DFT results

## (110)-oriented NiCo₂Fe₂ surface (space group I4mm), 6.9-Å-thick slab
DFT-PBEsol results
net magnetization: 1.89 μB/atom

## TlMoOI₄ (space group C2), freestanding sheet, 3 monolayers
TASK results
remark: not the ground state
net magnetization: 0.14 μB/atom

## LiCrGe2O6 (space group C2/c), (001) surface, 10.2 Å film
HISS results
net magnetization: 0.30 μB/atom

## Fe₆MgGe₄, (0001)-oriented slab, ca. 13 Å thick, in the ordered crystal's own setting, outermost Ge sites occupied by Sn
DFT-r2SCAN results
net magnetization: 1.27 μB/atom

## (001)-oriented BiRuPb₂O₆ surface (space group P2₁/c), 16.6-Å-thick slab
DFT-PBEsol results
remark: not the ground state
net magnetization: 0.27 μB/atom

## Ni₄Pt₂Co, (100)-oriented slab, thickness ≈ 8 Å, indices referred to the ordered cell
DFT-PBEsol results
net magnetization: 0.80 μB/atom

## V₄SiSe₈ (space group F-43m)
DFT-HSE06 results
net magnetization: 0.36 μB/atom

## (110)-oriented AlCoRh₂ surface (space group Fm-3m), 6.3-Å-thick slab
DFT-HSE06 results
net magnetization: 0.81 μB/atom

## Ni₅Pd₂Co₂, (100)-oriented slab, thickness ≈ 10 Å, indices referred to the ordered cell
DFT-HSE06 results
net magnetization: 1.06 μB/atom

## MnSe (space group P6₃/mmc)
PBEsol+SOC results
remark: not the ground state
net magnetization: 1.92 μB/atom

## (100)-oriented Pd₂CeSi₂ surface (space group I4/mmm), 8.3-Å-thick slab
PBEsol+SOC results
net magnetization: 0.11 μB/atom

## Rh₃Cr (space group Pm-3m)
AM05 results
net magnetization: 0.30 μB/atom

## FeCo3Ge (space group Cmcm)
MS-B86bl results
net magnetization: 1.44 μB/atom

## NiF3 (space group R-3), (11-20) surface, 9.6 Å film
DFT-HSE06 results
net magnetization: 0.25 μB/atom

## Ru₂PrP₂ (space group I4/mmm)
DFT-HSE06 results
net magnetization: 0.42 μB/atom

## GeTiSe₃ (space group R-3), freestanding sheet, 2 monolayers
DFT (LDA) results
net magnetization: 0.00 μB/atom

## V₂NiF₁₂ (space group P-1)
DFT-HSE06 results
net magnetization: 0.13 μB/atom

## (11-20)-oriented Pu₂O₂S surface (space group P-3m1), 7.6-Å-thick slab
DFT-PBEsol results
net magnetization: 2.00 μB/atom

## (11-20)-oriented Co₂NiGe₂ surface (space group P-6m2), 3.9-Å-thick slab
r2SCAN+rVV10 results
remark: not the ground state
net magnetization: 0.72 μB/atom

## Ni₅Fe₄Mn (space group P4/m)
DFT-PBEsol results
net magnetization: 1.51 μB/atom

## Fe₃CrTa₂ (space group R-3m)
DFT-PBEsol results
net magnetization: 0.22 μB/atom

## Co2B (space group I4/mcm), (100) surface, 9.8 Å film
HISS results
net magnetization: 1.00 μB/atom

## Ag2CoAlS4 (space group C2)
DFT-PBEsol results
net magnetization: 0.35 μB/atom

## InAl₂Co₃Ir₃Hf₃ (space group Imm2)
DFT-HSE06 results
net magnetization: 0.25 μB/atom